1. Cd2MgP2 [No. 164]: HSE06 assured HSE06 complexity factor for holes 5.2, assured HSE06 hole DOS effective mass 1.54 m₀, n-type Fermi surface complexity factor N_v*K* from HSE06 6.5, m_e* (HSE06, lightest direction) 0.22 m₀, effective mass m* of electrons along the axis of largest mass from the HSE06 hybrid functional 0.22 m₀, minimum same-k energy spacing from the lowest conduction band to the next near the conduction band minimum in HSE06 0.90 eV
2. CaPbSe2 [No. 123]: HSE06 assured HSE06 complexity factor for holes 1.6, assured HSE06 hole DOS effective mass 0.11 m₀, n-type Fermi surface complexity factor N_v*K* from HSE06 1.7, m_e* (HSE06, lightest direction) 0.07 m₀, effective mass m* of electrons along the axis of largest mass from the HSE06 hybrid functional 0.08 m₀, minimum same-k energy spacing from the lowest conduction band to the next near the conduction band minimum in HSE06 1.27 eV